Computed values

| crystal | space group | case | method | calculated smallest direct gap [eV] |
|---|---|---|---|---|
| MgTl2Cl4 | C2/m, monoclinic | (001) face, 15.1 Å film | MS0 | 4.116 |